First-principles data

We ran PBEsol+SOC on HfZr3O8 (P-4m2) (-2.4% biaxial strain in the (001) plane) and found that its electron effective mass m* is 0.87 mₑ.